{"formula": "Fe2GeSi", "sg": "P21", "xc": "MACE-MPA-0 (machine-learned potential)", "volume [Å³/atom]": 11.7}
{"formula": "In₃GaPSb₃", "sg": "Cm", "xc": "PBEsol", "volume [Å³/atom]": 30.6}
{"formula": "Y₃Ag₂AuMg₃", "sg": "Amm2", "xc": "r²SCAN", "volume [Å³/atom]": 23.1}
{"formula": "Y2InCu", "sg": "P4/mmm", "xc": "PBEsol", "volume [Å³/atom]": 23.3}